Nb2H in C222 was studied in DFT-r2SCAN, where its enthalpy of formation equals -0.19 eV per atom.
SnGeSi4 in P3m1, #156 was studied in DFT-r2SCAN, where its directionally averaged hole effective mass (harmonic mean) equals 0.172 m_0.
Within DFT-r2SCAN, Cs3AgTe in P63/m, #176 (uniaxial strain ε = -1.5% along [0001]) (remark: without LO-TO splitting) is found to have a highest-frequency Γ mode without LO–TO splitting of 157 cm⁻¹.
Ti5SiMo2Ru4 in I4/mmm was studied in WC, where its D(E) averaged from about 0.4 eV below to about 0.4 eV above EF equals 0.657 states/eV per atom.
Ca2Pd3Au in R-3m was studied in DFT-PBEsol, where its C33 equals 190.1 GPa, its C44 equals 40.00 GPa, its Drude ħω_p (rms average over x, y and z) equals 4.190 eV, its free-carrier plasma energy in the ab plane equals 3.910 eV, its ωp ∥ c equals 4.699 eV and its directionally averaged resistivity–mean free path product equals 15.91 10⁻¹⁶ Ω m².
Within PET-OMAD-S+D3(BJ) (machine-learned potential), MgTl2Se4 in R-3m, #166 is found to have a bulk modulus of 40 GPa.
Within DFT-PBEsol, NaGeP in P63mc, #186 is found to have a directionally averaged hole effective mass (harmonic mean) of 0.434 m_0, a VRH shear modulus G of 27.98 GPa, a polycrystalline Young's modulus (Hill) of 68.92 GPa, a C11 of 109.1 GPa and a C12 of 23.49 GPa.
Within DFT-PBEsol, Ca2MgS3 in P-3m1, #164 is found to have a V/N of 20.6 A^3/atom.
RuNi3Si2 in P4mm was studied in MACE-MPA-0 (machine-learned potential), where its frequency of the lowest Γ-point optical mode (negative values denote imaginary frequencies) equals 124.0 cm⁻¹.
Within DD-RSH-CAM, TlInSeCl6 in I-4, #82 (-2.4% uniaxial deformation along [001], cell otherwise fixed) is found to have a theoretical direct band gap of 3.665 eV.
BaBi2O4 in C2/m, #12 was studied in DFT (LDA), where its V/N equals 17.8 A^3/atom.
Within DFT-PBEsol, BaBe2PAs in I4mm is found to have a C44 of 43.73 GPa, an isotropic Poisson ratio (VRH) of 0.228, a longitudinal acoustic velocity (polycrystalline average) of 5.174 km/s, a transverse sound velocity vt of the polycrystalline aggregate of 3.073 km/s and a Debye temperature ΘD from the average sound velocity of 384.7 K.
Within DFT (LDA), Sn4SSeTe2 in R-3m, #166 (in the Pb4SSeTe2 lattice) (remark: without LO-TO splitting) is found to have a highest-frequency Γ mode without LO–TO splitting of 180 cm⁻¹.
CaZn4Se5 in I-4m2, #119 was studied in DFT-HSE06, where its theoretical electronic band gap equals 2.39 eV.
Within DFT-HSE06, CaLaAlGaSi2 in C2/m, #12 is found to have an enthalpy of formation of -0.58 eV per atom.
Fe6TlGe in P4/mmm, #123 was studied in r2SCAN+rVV10, where its magnetic moment per atom equals 1.93 μ_B/atom.